crystal  symmetry  system  method  remark  density of states within about 0.4 eV of the Fermi level [states/eV per atom]
Hf4ZnInN2  P-6m2  -  r2SCAN+SOC  -  0.306
BaSr2Pd  Cmcm  -  r2SCAN meta-GGA  -  0.717
HfPt9Sn2  P4/mmm  neutral vacancy on the Pt sublattice (site 2 of 4), 24-atom cell  mBEEF  doubtful: the average over energy may be far from the value at the Fermi level itself, and can even change the other way  0.322
La6Bi2AsTe3  P-1  -  r2SCAN+SOC  -  0.452
HfTaNb2S8  -  Te atom occupying a S lattice site (next to 2 Nb and 1 Ta) in a sheet, 1 in 24  DFT (PBEsol)  -  0.364
Mg20NiRh15Bi4  I4mm  -  optB86b-vdW  -  0.529
Sr2CuSi  R3m  -  OFR2  -  0.652
NbPd2Al  P4/mmm  neutral Nb-on-Pd antisite, 32-atom cell  mBEEF  -  0.592
ordered In0.375Al0.625P0.75Sb0.25  Cm  neutral vacancy on the In sublattice (site 1 of 3), 48-atom cell  WC  -  0.173
SnCoGe  F-43m  Pb atom occupying a Ge lattice site, 1 in 8  HISS  -  0.356
CaNiSi3  I4mm  neutral Si vacancy (4-fold site), 25-atom cell  r2SCAN meta-GGA  -  0.309
Mg2Ga2Al3  C2/m  In substituting for Ga, 1 in 8  HSE03  -  0.276